According to DFT-PBEsol, tetragonal BaGa3Si in I4mm has a single-crystal elastic constant C33 of 107.5 GPa, a single-crystal elastic constant C44 of 54.46 GPa, a Voigt-Reuss-Hill Poisson ratio ν_VRH of 0.218, a longitudinal wave speed cL in a polycrystal of 4.438 km s⁻¹, a S-wave velocity of the polycrystalline material of 2.666 km s⁻¹ and a θD from elastic constants of 316.9 K.
At the PET-OMat-S (machine-learned potential) level, trigonal LaMgP2Pt2 in P-3m1 shows a single-crystal elastic constant C44 of 17.70 GPa, a Voigt-Reuss-Hill Poisson ratio ν_VRH of 0.395, a longitudinal wave speed cL in a polycrystal of 3.911 km s⁻¹, a S-wave velocity of the polycrystalline material of 1.633 km s⁻¹ and a θD from elastic constants of 206.0 K.
According to BLYP, hexagonal Hg3Pt2Sr in P6/mmm ([0001], [11-20] shear strain component = +3.38%) has a mean density of states in a window of roughly ±0.2 eV centred on EF of 0.411 states/eV per atom, an E_strain of 1.651 meV atom⁻¹ and a shear component of the stress tensor of 0.597 GPa.
At the PET-OMAD-S (machine-learned potential) level, monoclinic C3N6Y2 in C2/m (remark: without LO-TO splitting) shows a highest optical phonon frequency at Γ of 2086 cm^-1.
At the WC level, monoclinic KLaO4RbY in P2/m shows a calculated energy band gap of 3.29 eV.
At the DFT-r2SCAN level, Cu2HgPbS4 in I-42m (at 4 GPa) shows an a of 5.526 Å, a c lattice constant of 11.02 Å, a mass density of 6.545 g/cm3, a mean nearest-neighbour (NN) spacing of 2.328 Å, a minimum first-shell distance around S of 2.257 Å and a maximum distance from S to its first-shell neighbors of 2.557 Å.
At the DFT (LDA) level, rhombohedral CaLi2Na2P2 in R-3m (-2.4% uniaxial deformation along [1-100]) shows an E_strain of 3.117 meV atom⁻¹ and a uniaxial stress (+ tensile, − compressive) of -2.279 GPa.
At the DFT-r2SCAN level, trigonal BaMg2N2 in P-3m1 shows a calculated energy band gap of 1.33 eV.